Computed values

- Cl-terminated Si0.5Ge0.5(100)-(2×1) with one Cl per dimer atom, etch step (*Ge)GeCl3 + H(g) → *Ge• + GeHCl3(g) (H• breaking the last Ge-Ge back bond; once the site has reacted with 2 Cl2), at a site with one Ge that starts bonded to Cl at 2.17, Cl at 2.17, Cl at 2.19 and Ge at 2.57 Å, whose 2.57 Å bond breaks, 1.22 nm² cell: rev-vdW-DF2//r2SCAN+rVV10 (remark: not checked against measurements; includes the strain of a crowded layer; one random arrangement of the alloy) adsorption energy of the pre-reaction complex (negative if exothermic) -0.06 eV
- a-SiO2 with free OH at 1.4 per nm², ligand transfer O* + SOBr2 → O-SOBr* + Br*, which hands Br to a top Si atom (originally bonded to 4 O), 1.45 nm² cell: HSE06-D3(BJ)//r2SCAN+rVV10 (remark: not checked against measurements; one patch of a glass that a learned potential made; the site is in a strained three-membered ring; the surface is metastable, as it has a lower form) adsorption energy of the unreacted molecule (negative = exothermic) -0.92 eV, product energy with respect to the separated reactants -1.22 eV
- H-terminated Ge(001)-(2×1) except at the reaction site, reaction SiHCl3(g) → SiCl3* + H* (dissociative adsorption; SiCl3 goes to the Sn atom and H to the Ge atom) at the two atoms of one dimer (bare Ge and bare Sn), 2.56 nm² cell: RPBE//r2SCAN+rVV10 (remark: not checked against measurements) precursor-state adsorption energy before reaction (negative = bound) 0.26 eV, E_rxn (product vs. separated reactants) -0.53 eV
- H-Ge(111) surface with each top Ge atom singly terminated, etch step (*Ge)GeH2Cl + HF(g) → *GeH + GeH2ClF(g) (HF breaking the last Ge-Ge back bond), 1.25 nm² cell: r2SCAN+rVV10 (remark: not checked against measurements) adsorption energy of the pre-reaction complex (negative if exothermic) -0.32 eV, energy of reaction for infinitely separated reactants and products 0.09 eV, reaction energy from separated reactants to adsorbed products -0.08 eV, desorption energy E_des of the volatile product 0.18 eV